Computed values

orthorhombic Li4CuCl5 (#65) by r2SCAN+rVV10 → electron effective mass 0.52 m0
cubic Ca3SnS4 (#221) by r2SCAN → electron effective mass 0.24 m0
monoclinic Si15N19 (#12) by r2SCAN → electron effective mass 1.75 m0
cubic Cs2TeI6 (#225) by r2SCAN+rVV10 → electron effective mass 0.29 m0
orthorhombic Ba2SrAsN (#40) by r2SCAN → electron effective mass 0.49 m0
trigonal Th2N2Se (#164) by r2SCAN → electron effective mass 0.62 m0
orthorhombic AgFeSe2 (#33) by r2SCAN+rVV10 → electron effective mass 4.04 m0
Sr6Si2NH (I4/m) by r2SCAN → electron effective mass 0.31 m0
rhombohedral AlCrO3 (#148) by r2SCAN+rVV10 → electron effective mass 6.04 m0
tetragonal BaGeN2 (#122) by r2SCAN → electron effective mass 1.03 m0
trigonal CaMn2P2 (#164) by r2SCAN → electron effective mass 1.08 m0
trigonal Pb4Se3Cl2 (#164) by r2SCAN+rVV10 → electron effective mass 0.28 m0
Bi12SnO20 (I23) by r2SCAN → electron effective mass 0.72 m0
tetragonal InAsO4 (#82) by r2SCAN → electron effective mass 0.53 m0
triclinic MoRe2Se4 (#2) by r2SCAN+rVV10 → electron effective mass 1.41 m0
cubic MgSb2Se4 (#227) by r2SCAN+rVV10 → electron effective mass 0.25 m0
rhombohedral Pb2GaNbO6 (#146) by r2SCAN → electron effective mass 0.81 m0
Li2BaSiSe4 (I-42m) by r2SCAN+rVV10 → electron effective mass 0.41 m0
rhombohedral CuI (#166) by r2SCAN+D4 → electron effective mass 0.27 m0 [observed: CuI (F-43m): electron mass = 0.33 m_e (weighted average over directions)]
orthorhombic Bi2S2ICl (#25) by r2SCAN → electron effective mass 0.26 m0
cubic BaLaSbSe (#216) by r2SCAN → electron effective mass 0.36 m0
tetragonal Hg2SeBr2 (#119) by r2SCAN+D4 → electron effective mass 0.16 m0
Ba2ZrPoO6 (R-3) by r2SCAN → electron effective mass 0.55 m0
RbScF4 (P4/mmm) by r2SCAN+rVV10 → electron effective mass 1.71 m0